{"compound": "ZrTiPt₂Si₂", "space_group": "No. 31", "system": "Sn incorporated on the Si sublattice (next to 4 Pt, 3 Ti and 2 Zr), 1/8 substitution", "method": "DFT-PBE", "calculated gap between filled and empty levels [eV]": 0.000}
{"compound": "Li₂TaNbO₆", "space_group": "No. 146", "method": "PET-OMat-S (machine-learned potential)", "volume [Å³/atom]": 10.9}
{"compound": "Ni3Cl5Br", "space_group": "Cm", "method": "rev-vdW-DF2", "mean distance from Ni to its 6 nearest neighbours [Å]": 2.409}
{"compound": "Ni₂Cu₃Al₅", "space_group": "No. 8", "system": "(010) slab, 6.0 Å thin film", "method": "DFT-r2SCAN", "surface energy [J/m2]": 1.69}
{"compound": "NiFe", "space_group": "No. 166", "system": "(101̄0) slab, 5.7 Å thin film", "method": "DFT (LDA)", "density of states within about 0.2 eV of the Fermi level [states/eV per atom]": 1.215, "spin polarisation near the Fermi level [%]": -64.13, "largest spin moment on one atom [μB]": 2.742}
{"compound": "rutile GeO₂", "space_group": "No. 136", "system": "(100) slab, 4.4 Å thin film", "method": "DFT-r2SCAN", "mean distance to the nearest neighbour [Å]": 1.816, "distance between the film's outermost nuclei [Å]": 4.100, "shortest distance between two atoms [Å]": 1.813}
{"compound": "Ru2Rh3NiAl6", "space_group": "Pmmm", "method": "DFT-PBE", "volume [Å³/atom]": 13.3}
{"compound": "BaIn₄", "space_group": "No. 139", "system": "neutral In self-interstitial, supercell size: 25 atoms", "method": "DFT-PBEsol", "density of states within about 0.4 eV of the Fermi level [states/eV per atom]": 0.365}
{"compound": "KHg2", "system": "(110) film, about 11 Å thick, with In for the outermost Hg", "method": "DFT (LDA)", "work function [eV]": 3.31}
{"compound": "LiCuS", "space_group": "No. 131", "system": "(101) slab, 6.4 Å thin film", "method": "DFT-PBEsol", "ionization potential [eV]": 3.54}
{"compound": "2H-MoS2", "space_group": "P63/mmc", "system": "W substituting for Mo, 1 in 8", "method": "PBE+D3(BJ)", "substitution energy [eV]": 0.14}
{"compound": "HfSi₅C₆", "space_group": "No. 6", "system": "B incorporated on the C sublattice (site 2 of 6), 1/12 substitution", "method": "DFT-HSE06", "calculated widest gap near the Fermi level [eV]": 1.239, "calculated gap between filled and empty levels [eV]": 0.000}